Within G₀W₀@r²SCAN, with the vacuum from r²SCAN, the (11-20) surface of Ba3(BO3)As (space group P63/mmc) is found to have a G₀W₀ ionisation potential (IP) of 4.26 eV and an electron affinity from one-shot GW of 1.30 eV.
the CaAl2O4(010) surface (space group P21/m) was studied in band alignment in G0W0 (on r²SCAN's bands) (remark: about 0.4 eV more on a face of like energy), where its G₀W₀ ionisation potential (IP) equals 7.51 eV and its one-shot GW electron affinity at the most stable facet equals -0.79 eV.
The (110) surface of BeSiP2 (space group I-42d) was studied in band alignment in G0W0 (on r²SCAN's bands), where its G₀W₀ ionisation potential (IP) equals 6.48 eV and its one-shot GW electron affinity at the most stable facet equals 4.38 eV.
the K2MgGeTe4(110) surface (space group I-42m) was studied in band alignment in G0W0 (on r²SCAN's bands) (remark: about 2.2 eV more on a face of like energy), where its G₀W₀ ionisation potential (IP) equals 4.33 eV and its one-shot GW electron affinity at the most stable facet equals 2.62 eV.